Crystal	System	Theory	Remark	Transition-state energy relative to that on the clean surface, both referenced to the gas phase [eV]
the reaction Si2Cl6* → SiCl2SiCl3* + Cl* on Si-terminated NbSi2(10-12) precovered with 5.2 I per nm²	1.53 nm² cell	RPBE//rev-vdW-DF2	DFT didn't follow the whole path; it binds differently on the clean surface	1.30
dissociation of adsorbed N2H4 into NH2NH* and H* on Ru(10-15) bearing 1.2 2,3-dimethyl-1,3-butadiene per nm²	1.69 nm² cell, dmbd: 2,3-dimethylbutadiene	rev-vdW-DF2	this method missed its lab check on clean surfaces' barriers; the clean surface's cell may differ in width	0.11
MoOCl4* → MoCl4* + O* on Si-terminated tetragonal MoSi2(112) with 16.9 preadsorbed Si atoms/nm²	1.24 nm² cell	RPBE//rev-vdW-DF2	the layer has a lower arrangement that the search missed; the surface itself rearranges; counts from the reactant's rearranged layer; only an estimate, as no saddle converged; the clean surface's value is doubtful	0.01
CH3OH* → CH3O* + H* on Ir(111) at a MeCp precoverage of 1.9 nm⁻²	1.61 nm² cell	RPBE//rev-vdW-DF2	it binds differently on the clean surface; the clean surface's cell may differ in width	0.21
loss of one H atom from adsorbed CH3OH to the Mo(321) surface, leaving CH3O* and H*, at a CH2CHCH2 precoverage of 2.7 per nm²	1.11 nm² cell	RPBE//rev-vdW-DF2	-	0.27
reaction SiH3CH3* → CH3* + SiH3* on Si-terminated MnP-type RhSi(011) (axes b < a < c) precovered with 10.1 F per nm²	1.58 nm² cell	RPBE//rev-vdW-DF2	the layer has a lower arrangement that the search missed; the saddle has no imaginary mode on a rigid slab; the surface itself rearranges; counts from the reactant's rearranged layer; the top may be too high, as its layer is in a higher form than the reactant's; may include a further rebuilding of the surface; it binds differently on the clean surface	-0.03
reaction Cu(dmap)2* → Cu(CH3N(CH3)CH2C(CH3)O)(dmap)* + H* on Al-terminated θ-CuAl2(001) precovered with 2.7 CH3CH(CH2)CH3 per nm², dmap being 1-dimethylamino-2-propoxide	1.83 nm² cell, dmap: 1-dimethylamino-2-propoxide	rev-vdW-DF2	this method missed its lab check on clean surfaces' barriers; the surface itself rearranges; the search may have missed a lower arrangement of the layer; it binds differently on the clean surface	0.57
decomposition of Al(CH3)3* to Al(CH3)2* + CH3* on the (110) face of RhAl terminated by both aluminum and rhodium and carrying 15.8 Al adatoms per square nanometer	1.01 nm² cell	RPBE//rev-vdW-DF2	the surface itself rearranges; the clean surface's value is doubtful	0.16
reaction Ni(iPr-amd)2* → Ni(CH3CH(CH3)NC(CH2)NCH(CH3)CH3)(iPr-amd)* + H* on Ni/Si-terminated NiSi(111) precovered with 7.8 Ni per nm²	1.54 nm² cell, iPr-amd: N,N'-diisopropylacetamidinate	RPBE//rev-vdW-DF2	the surface itself rearranges; close to its periodic image, so may depend on the cell's size; the clean surface was searched harder than the layer; it binds differently on the clean surface	-0.96
reaction Co(tmeda)Cl2* → Co(tmeda)Cl* + Cl* on Co/Si-terminated CoSi(100) precovered with 5.1 CH3 per nm²	1.56 nm² cell, tmeda: tetramethylethylenediamine	optB88-vdW//rev-vdW-DF2	the same calculation in rev-vdW-DF2 missed its lab check on clean surfaces' barriers; the barrier may be too high, as the path starts above the reactants' lowest state; the clean surface was searched harder than the layer; it binds differently on the clean surface	2.16
reaction HCOOH* → HCO* + OH* on Rh(211) precovered with 1.7 hfac per nm²	1.78 nm² cell, hfac: hexafluoroacetylacetonate	rev-vdW-DF2	this method missed its lab check on clean surfaces' barriers; the layer has a lower arrangement that the search missed; the search may have missed a lower arrangement of the layer; the clean surface's cell may differ in width	0.01
the reaction SiH3Cl* → SiH3* + Cl* on Si-terminated Mo3Si(110) precovered with 8.9 Cl per nm²	1.35 nm² cell	optB88-vdW//rev-vdW-DF2	the same calculation in rev-vdW-DF2 missed its lab check on clean surfaces' barriers; the saddle has no imaginary mode on a rigid slab; the layer rearranges into a higher form than its reference, and a lower one may exist; DFT didn't follow the whole path; it binds differently on the clean surface	3.81